Simulation summary

formula	symmetry	system	method	result
Sc3Sb2Se	Immm	-	LDA	density of states within about 0.2 eV of the Fermi level 0.401 states/eV per atom
RhCa₂	I4/mcm	-	HSE06	density of states within about 0.2 eV of the Fermi level 0.466 states/eV per atom; shear modulus (Hill average) 20.98 GPa; Young's modulus (Hill average) 54.49 GPa; energy relative to the Fm-3m structure -112.0 meV/atom; Poisson's ratio (Hill average) 0.298; longitudinal speed of sound in a polycrystal 4.327 km/s
Co₂AsO₆	P3̄1m	-	LDA	density of states within about 0.2 eV of the Fermi level 0.647 states/eV per atom; spin polarisation near the Fermi level -48.02 %; largest spin moment on one atom 0.377 μB
NiFe₃	P4/mmm	-	vdW-DF-cx	density of states within about 0.2 eV of the Fermi level 1.093 states/eV per atom; spin polarisation near the Fermi level -56.59 %; largest spin moment on one atom 2.630 μB; energy relative to the R-3m structure 13.44 meV/atom
Rh₄Cr₃	I4/mmm	+3% biaxial strain in (001), no Poisson relaxation	PBEsol	density of states within about 0.2 eV of the Fermi level 1.117 states/eV per atom; energy relative to the unstrained cell 41.05 meV/atom; mean in-plane stress, positive in tension 16.14 GPa
Pd5Ag	C2/m	-	r2SCAN	density of states within about 0.2 eV of the Fermi level 1.605 states/eV per atom
MoCo₄Ta₅	P4/mmm	-	HISS	density of states within about 0.2 eV of the Fermi level 0.628 states/eV per atom
Ni₅Fe₂Nb	I4/mmm	-	PBEsol	density of states within about 0.2 eV of the Fermi level 0.843 states/eV per atom; spin polarisation near the Fermi level -66.56 %; shear modulus (Hill average) 93.15 GPa; Young's modulus (Hill average) 244.4 GPa; elastic constant C11 366.9 GPa; elastic constant C12 95.69 GPa